Computed values

Task: estimate the DFT (r2SCAN) result for chlorine at the Σ7 (21-30)[0001] symmetric tilt grain boundary in hcp ruthenium (optimal segregation site, A = 0.61 nm² per solute atom).
Answer: shortest Cl–Ru interatomic distance involving the solute 2.24 Å, Bader charge on the Cl solute atom -0.55 e, μ_Hirshfeld(Cl solute) 0.00 μB and volume of the Voronoi polyhedron around the Cl solute 14.7 Å^3